Crystal	Symmetry	Theory	Atomic volume [Å³ per atom]
Nb2Fe	I4/mcm	DFT (LDA)	14.8
aluminum niobate (AlNbO₄)	F-43m	MACE-MPA-0 (machine-learned potential)	24.4